Computed values

bare Ru(0001), tricarbonyl(2,3-dimethylbutadiene)ruthenium adsorbed on a full inhibitor layer of (dimethylamino)trimethylsilane (bound by SiMe3(NMe2) → SiC5H14N* + ½ H2; 1.9 per nm²), 1.57 nm² cell; optB88-vdW//r²SCAN+rVV10 (remark: not checked against measurements; it binds more strongly between the inhibitors); E_ads of the molecule (negative = bound): -0.66 eV
NH2/NH-terminated amorphous Si3N4 (4.3 NH2/nm², 4.3 NH/nm²), bis(dimethylamino)dimethylsilane adsorbed, A = 1.16 nm² per cell; ωB97M-V//r²SCAN+rVV10 (remark: not checked against measurements; one patch of a glass that a learned potential made; the slab has a lower form); E_ads of the molecule (negative = bound): -0.87 eV
amorphous SiO2 surface bearing 4.1 OH groups per nm², (cyclopentadienyl)tris(dimethylamido)hafnium adsorbed on a full inhibitor layer of trimethoxy(phenyl)silane (bound by SiPh(OMe)3 + H* → SiC8H11O2* + CH4O; 2.1 per nm²), less one molecule per cell,, A = 1.45 nm² per cell; optB88-vdW//r²SCAN+rVV10 (remark: not checked against measurements; one patch of a glass that a learned potential made; the reference layer relaxed to a lower form; the slab has a lower form); E_ads of the molecule (negative = bound): -1.46 eV
bare Mo(110), HfCl4 adsorbed on a full inhibitor layer of ethanol (bound by EtOH → C2H5O* + ½ H2; 5.9 per nm²), less one molecule per cell,, 1.54 nm² cell; optB88-vdW//r²SCAN+rVV10 (remark: not checked against measurements; it binds more strongly between the inhibitors; its electronic state is in doubt; the reference layer relaxed to a lower form); E_ads of the molecule (negative = bound): -0.48 eV
amorphous Al2O3 surface bearing 7.2 OH groups per nm², MoO2Cl2 adsorbed on a full inhibitor layer of CF3COOH (bound by CF3COOH + OH* → C2O2F3* + H2O; 3.6 per nm²), less one molecule per cell,, A = 1.11 nm² per cell; r²SCAN+rVV10 (remark: not checked against measurements; one patch of a glass that a learned potential made; the slab has a lower form); E_ads of the molecule (negative = bound): -1.20 eV
bare (100) face of TiN, tetrakis(dimethylamido)hafnium adsorbed on a full inhibitor layer of butylphosphonic acid (bound by BuPO3H2 → PC4H10O3* + ½ H2; 5.6 per nm²), less one molecule per cell,, A = 1.78 nm² per cell; optB88-vdW//r²SCAN+rVV10 (remark: not checked against measurements); E_ads of the molecule (negative = bound): -0.81 eV
amorphous TiO2 surface bearing 4.1 OH groups per nm², RuO4 adsorbed, A = 1.46 nm² per cell; r²SCAN+rVV10 (remark: not checked against measurements; one patch of a glass that a learned potential made); E_ads of the molecule (negative = bound): -0.72 eV
clean W(110), pentakis(dimethylamido)tantalum adsorbed on a full inhibitor layer of acetic acid (bound by AcOH → C2H3O2* + ½ H2; 7.4 per nm²), A = 1.48 nm² per cell; rev-vdW-DF2//r²SCAN+rVV10 (remark: not checked against measurements); E_ads of the molecule (negative = bound): -0.54 eV
clean Cu(111), 1,2,4-triazole adsorbed, A = 0.88 nm² per cell; RPBE//r²SCAN+rVV10 (remark: not checked against measurements); E_ads of the molecule (negative = bound): -0.05 eV
amorphous MoO3 with an OH density of 4.1 nm⁻², as a model of native Mo oxide, bis(ethylcyclopentadienyl)ruthenium adsorbed, A = 1.46 nm² per cell; rev-vdW-DF2//r²SCAN+rVV10 (remark: not checked against measurements; an electron probably moves on adsorption; its electronic state is in doubt; one patch of a glass that a learned potential made; the adsorbed molecule is an ion); E_ads of the molecule (negative = bound): -1.18 eV
amorphous HfO2 surface bearing 6.7 OH groups per nm², tetrakis(dimethylamido)hafnium adsorbed on a full inhibitor layer of acetic acid (bound by AcOH + OH* → C2H3O2* + H2O; 6.7 per nm²), A = 1.19 nm² per cell; HSE06-D3(BJ)//r²SCAN+rVV10 (remark: not checked against measurements; one patch of a glass that a learned potential made); E_ads of the molecule (negative = bound): -1.01 eV
amorphous Ta2O5 surface bearing 4.7 OH groups per nm², MoCl5 adsorbed on a full inhibitor layer of ethanol (bound by EtOH + OH* → C2H5O* + H2O; 4.7 per nm²), A = 1.27 nm² per cell; r²SCAN+rVV10 (remark: not checked against measurements; it binds more strongly between the inhibitors; one patch of a glass that a learned potential made; the slab has a lower form); E_ads of the molecule (negative = bound): -0.56 eV
clean Pt(111), HfCl4 adsorbed on a full inhibitor layer of 3-hexyne (bound by hexyne → C6H9* + ½ H2; 3.0 per nm²), less one molecule per cell,, A = 1.67 nm² per cell; r²SCAN+rVV10 (remark: not checked against measurements); E_ads of the molecule (negative = bound): -1.52 eV
clean Co(0001), MoO2Br2 adsorbed, A = 0.84 nm² per cell; rev-vdW-DF2//r²SCAN+rVV10 (remark: this method missed its lab check on desorption; the adsorbed molecule has a nearly broken bond); E_ads of the molecule (negative = bound): -2.57 eV